When NaNdSe2 (R-3m, #166) is calculated with r2SCAN+rVV10, the formation energy from the elements is -2.0 eV per atom.
We ran r2SCAN+rVV10 on Al2TeSe2 (I41md, #109) and found that its formation energy from the elements is -0.9 eV per atom.
We ran r2SCAN meta-GGA on InTi2N2 (P4/nmm, #129) and found that its formation energy from the elements is -1.4 eV per atom.
When orthorhombic LaGaO3 (Pnma, #62) is calculated with HSE06 hybrid DFT, the formation energy from the elements is -2.8 eV per atom.
When NbAs (Pmmn, #59) is calculated with r2SCAN meta-GGA, the formation energy from the elements is -0.8 eV per atom.
When Ga2GeSiSe2 (R-3m) is calculated with r2SCAN+rVV10, the formation energy from the elements is -0.4 eV per atom.
When LiBO2 (P21/c) is measured, the formation enthalpy is -1032.2 kJ/mol (298.15 K). We ran r2SCAN meta-GGA on gamma-LiBO2 and found that its formation energy from the elements is -2.6 eV per atom.
When KB5C (P31) is calculated with r2SCAN meta-GGA, the formation energy from the elements is -0.2 eV per atom.
When HfTaB2C (R-3m, #166) is calculated with r2SCAN meta-GGA, the formation energy from the elements is -0.9 eV per atom.
When ScHBr2 (P63/mmc, #194) is calculated with r2SCAN meta-GGA, the formation energy from the elements is -1.5 eV per atom.
We ran r2SCAN meta-GGA on NbPt12Ga3 (P4/mmm, #123) and found that its formation energy from the elements is -0.5 eV per atom.
When Na9CaZr24N36 (Pm, #6) is calculated with r2SCAN meta-GGA, the formation energy from the elements is -1.6 eV per atom.
When SrLaZnTaO6 (P21, #4) is calculated with r2SCAN meta-GGA, the formation energy from the elements is -3.1 eV per atom.
When Nd2BI3Br6 (P63/mcm, #193) is calculated with r2SCAN meta-GGA, the formation energy from the elements is -1.5 eV per atom.
When Zr4WMoC2N2 (Pmma, #51) is calculated with r2SCAN meta-GGA, the formation energy from the elements is -1.2 eV per atom.
When Ba6Ge2O (P21/c) is calculated with r2SCAN meta-GGA, the formation energy from the elements is -1.0 eV per atom.